Computed values

Task: estimate the PBEsol on HSE06 geometries result for a vacancy of Al next to interstitial H in alpha-Al2O3 (R-3c) (charge -1, spin 1/2, about C1 symmetry, nucleus: Al with 6 O at 1.82 to 1.98 Å, 1.93 Å from the atom with the most spin) (remark: the isotropic part lacks core polarization).
Answer: isotropic component of the aluminum-27 hyperfine interaction -16.4 MHz and axial hyperfine coupling constant b of ²⁷Al with A∥ = a + 2b 0.71 MHz